Simulation summary

Crystal	Symmetry	observed	Theory	Result
BGaO4Sn	Pnma	-	r²SCAN	ρ_calc 5.16 g/cm³; energy above the convex hull of competing phases -18 meV/atom; cohesion energy 5.47 eV atom⁻¹
O4SbV	I4_1/amd	O4SbV (P42/mnm): density = 5980 kg/m³	r2SCAN+rVV10	ρ_calc 4.90 g/cm³; energy above the convex hull of competing phases 124 meV/atom; cohesion energy 5.21 eV atom⁻¹
CuLiSb	P4/nmm	-	r²SCAN	ρ_calc 5.92 g/cm³; energy above the convex hull of competing phases 10 meV/atom; cohesion energy 3.01 eV atom⁻¹; total DOS at the Fermi energy 0.31 per eV per atom
F6MgSi	Fm-3m	-	r²SCAN	ρ_calc 2.82 g/cm³; energy above the convex hull of competing phases 9 meV/atom; cohesion energy 5.06 eV atom⁻¹
LuNaO2	R-3m	-	r²SCAN	ρ_calc 7.31 g/cm³; energy above the convex hull of competing phases -141 meV/atom; cohesion energy 5.83 eV atom⁻¹
Br2O	I4_1/amd	-	r2SCAN+D4	ρ_calc 4.06 g/cm³; energy above the convex hull of competing phases 293 meV/atom
F6GaNaTl2	P2_1	-	r²SCAN	ρ_calc 6.39 g/cm³; energy above the convex hull of competing phases 61 meV/atom; cohesion energy 3.89 eV atom⁻¹
Sb2O3	P-3c1	Sb2O3 (phase not stated): cohesive energy = 4.14 eV per atom (heats of formation); Sb2O3 (valentinite, Pccn): density = 5.844 g/cm³ (X-ray)	r2SCAN+rVV10	ρ_calc 4.40 g/cm³; cohesion energy 4.13 eV atom⁻¹
Be4PN2	Fd-3m	-	r²SCAN	ρ_calc 2.55 g/cm³; cohesion energy 4.67 eV atom⁻¹; total DOS at the Fermi energy 0.408 per eV per atom
NaPSn	R3m	-	r2SCAN+rVV10	ρ_calc 3.73 g/cm³; cohesion energy 3.08 eV atom⁻¹
Be2F5Na	P321	-	r2SCAN+rVV10	ρ_calc 2.73 g/cm³; energy above the convex hull of competing phases 61 meV/atom; cohesion energy 5.03 eV atom⁻¹
Ag2O6Sr3	Pmmm	-	r²SCAN	ρ_calc 5.55 g/cm³; energy above the convex hull of competing phases 23 meV/atom; cohesion energy 4.34 eV atom⁻¹
Li2PS4Tm3	R-3m	-	r²SCAN	ρ_calc 5.61 g/cm³; energy above the convex hull of competing phases 6 meV/atom
Ge2Sc	Cmcm	-	r²SCAN	ρ_calc 5.72 g/cm³; energy above the convex hull of competing phases 21 meV/atom; cohesion energy 4.50 eV atom⁻¹; total DOS at the Fermi energy 0.37 per eV per atom
Bi2GeMgO6	R3	-	r²SCAN	ρ_calc 8.40 g/cm³; energy above the convex hull of competing phases 49 meV/atom; cohesion energy 4.51 eV atom⁻¹
HfMgSb	P4/nmm	-	r²SCAN	ρ_calc 7.91 g/cm³; cohesion energy 4.06 eV atom⁻¹; total DOS at the Fermi energy 0.238 per eV per atom
Ca2O3Tl4	P-3m1	-	r²SCAN	ρ_calc 8.29 g/cm³; energy above the convex hull of competing phases 36 meV/atom; cohesion energy 3.96 eV atom⁻¹; total DOS at the Fermi energy 0.22 per eV per atom
CrS6Sn2Tl	P-31m	-	r2SCAN+rVV10	ρ_calc 4.29 g/cm³; energy above the convex hull of competing phases 0 meV/atom; cohesion energy 3.82 eV atom⁻¹
MoN3Na3	Cc	-	r²SCAN	ρ_calc 3.26 g/cm³; energy above the convex hull of competing phases -57 meV/atom; cohesion energy 3.86 eV atom⁻¹
Ag2I2PbSe	R3m	-	r²SCAN	ρ_calc 6.41 g/cm³; energy above the convex hull of competing phases 51 meV/atom; cohesion energy 2.66 eV atom⁻¹
N3Na3O	R-3m	-	vdW-DF-cx	ρ_calc 2.07 g/cm³; energy above the convex hull of competing phases 44 meV/atom
CsH3Se10Si4	R3	-	r2SCAN+rVV10	ρ_calc 3.17 g/cm³; energy above the convex hull of competing phases 17 meV/atom; cohesion energy 3.49 eV atom⁻¹
Zn2NiO4	Cmmm	-	r²SCAN	ρ_calc 5.78 g/cm³; energy above the convex hull of competing phases 46 meV/atom; cohesion energy 4.00 eV atom⁻¹
Cu2Si2Ti	I4/mmm	-	r2SCAN+rVV10	ρ_calc 5.76 g/cm³; cohesion energy 4.87 eV atom⁻¹; total DOS at the Fermi energy 0.219 per eV per atom
O3Te	R-3c	density = 5.07 g/cm³	r²SCAN	ρ_calc 6.32 g/cm³; energy above the convex hull of competing phases -52 meV/atom; cohesion energy 3.63 eV atom⁻¹
K3GaP2	Ibam	-	r²SCAN	ρ_calc 2.36 g/cm³; energy above the convex hull of competing phases 18 meV/atom; cohesion energy 2.57 eV atom⁻¹
SbTh3	I-4	-	r²SCAN	ρ_calc 10.60 g/cm³; energy above the convex hull of competing phases 73 meV/atom; cohesion energy 5.57 eV atom⁻¹; total DOS at the Fermi energy 1.14 per eV per atom
BeClN3	C2/m	-	r2SCAN+rVV10	ρ_calc 1.85 g/cm³; energy above the convex hull of competing phases 328 meV/atom; cohesion energy 4.34 eV atom⁻¹
LuO4Pa	P4/mmm	-	r²SCAN	ρ_calc 10.38 g/cm³; energy above the convex hull of competing phases -126 meV/atom; cohesion energy 7.66 eV atom⁻¹
BeIrSi	P4/nmm	-	r²SCAN	ρ_calc 10.40 g/cm³; cohesion energy 5.65 eV atom⁻¹; total DOS at the Fermi energy 0.312 per eV per atom
C3Sc2U	Immm	-	r²SCAN	ρ_calc 7.32 g/cm³; energy above the convex hull of competing phases -49 meV/atom; cohesion energy 6.64 eV atom⁻¹; total DOS at the Fermi energy 0.10 per eV per atom
NaScSi2O6	C2/c	-	r²SCAN	ρ_calc 3.21 g/cm³; energy above the convex hull of competing phases -36 meV/atom; cohesion energy 6.31 eV atom⁻¹